compound  symmetry  system  method  remark  result
Ta₃Co₈Al  R3m, No. 160  pressurized to 15 GPa  PW91  doubtful: the result may have an error that comes from the set-up or the analysis  maximum spin magnetic moment on a single atom 0.001 μ_B
ZrTe2  -  sheet, +0.5% uniaxial strain along a shortest lattice vector  PBEsol  -  E_vac − EF 4.93 eV